Relaxed structures from a DFT study of the aqueous oxidation of the Si-Si bond of SiH(OSiH3)2-SiH3 (a cluster model of silicon's native oxide) by H2SO5; 3 further explicit waters, its parts already together

They can include metastable forms and fragments. Learned potentials proposed many of the starting structures.

The reactants' complex (18 H, 10 O, 1 S and 4 Si atoms, singlet), relaxed in B3LYP-D4 in a continuum of water:
33
pbc="F F F"
Si -2.596 0.509 1.603
O -1.377 0.966 0.555
Si -1.223 1.637 -0.952
O 0.39 1.481 -1.324
Si 1.693 2.524 -1.467
Si -2.507 0.474 -2.531
O 1.236 0.542 1.445
O 1.099 0.179 2.829
S 0.945 -1.475 2.968
O 2.147 -2.042 2.376
O 0.852 -1.583 4.405
O -0.273 -1.807 2.242
O -0.576 -2.517 -0.378
O 1.174 -1.157 -1.566
O 3.215 -1.559 -0.133
H -2.059 0.579 2.975
H -3.044 -0.858 1.265
H -3.724 1.457 1.439
H -1.527 3.085 -0.862
H 1.598 3.558 -0.412
H 2.909 1.701 -1.304
H 1.663 3.152 -2.806
H -3.93 0.483 -2.105
H -2.032 -0.93 -2.625
H -2.382 1.134 -3.856
H 0.299 0.69 1.169
H 0.417 -1.714 -1.101
H -1.48 -2.274 -0.632
H -0.493 -2.278 0.576
H 2.036 -1.291 -0.993
H 0.915 -0.204 -1.499
H 2.864 -1.694 0.778
H 3.77 -0.764 -0.079

The products' complex (18 H, 10 O, 1 S and 4 Si atoms, singlet), relaxed in B3LYP-D4 in a continuum of water:
33
pbc="F F F"
Si 2.122 -0.404 -2.212
O 2.001 -0.368 -0.55
Si 1.85 0.704 0.676
O 1.758 2.199 0.095
Si 1.319 3.571 -0.704
Si -0.016 -0.514 2.837
O 0.461 0.372 1.499
O -1.376 2.055 0.367
S -2.176 1.258 -0.769
O -3.257 0.546 -0.09
O -2.627 2.303 -1.66
O -1.195 0.34 -1.369
O 0.93 -2.832 0.383
O -1.221 -2.239 -0.871
O -3.293 -2.127 0.606
H 3.503 -0.804 -2.564
H 1.826 0.937 -2.762
H 1.161 -1.406 -2.718
H 2.989 0.557 1.586
H 2.56 4.229 -1.174
H 0.465 3.238 -1.863
H 0.602 4.47 0.227
H -0.505 0.44 3.856
H -1.103 -1.424 2.426
H 1.148 -1.271 3.349
H -0.786 1.439 0.87
H -1.163 -1.253 -1.082
H 1.34 -3.665 0.1
H 1.534 -2.124 0.085
H -2.03 -2.322 -0.236
H -0.367 -2.508 -0.364
H -3.374 -1.153 0.479
H -3.081 -2.245 1.546

An intermediate (18 H, 10 O, 1 S and 4 Si atoms, singlet), relaxed in B3LYP-D4 in a continuum of water:
33
pbc="F F F"
Si -2.886 -0.567 2.401
O -2.619 0.075 0.867
Si -0.815 0.146 -0.082
O -0.202 -0.226 1.409
Si 1.069 -0.816 2.27
Si -1.444 -1.711 -1.379
O 0.76 0.572 -0.874
O 1.697 -0.535 -0.811
S 2.38 -0.804 -2.307
O 1.287 -1.012 -3.231
O 3.161 0.394 -2.602
O 3.167 -1.973 -1.973
O 2.126 2.508 0.141
O 4.36 1.988 -0.778
O -4.601 0.721 -0.652
H -4.357 -0.605 2.567
H -2.279 0.305 3.427
H -2.328 -1.933 2.472
H -1.202 1.538 -0.393
H 2.24 0.086 2.154
H 0.64 -0.882 3.686
H 1.43 -2.174 1.802
H -1.792 -1.291 -2.762
H -0.375 -2.738 -1.442
H -2.649 -2.348 -0.783
H -3.414 0.336 0.287
H 4.925 1.504 -0.154
H 1.542 1.758 -0.242
H 3.132 2.31 -0.193
H 4.081 1.328 -1.461
H 2.104 2.43 1.112
H -4.716 0.062 -1.356
H -4.421 1.554 -1.117
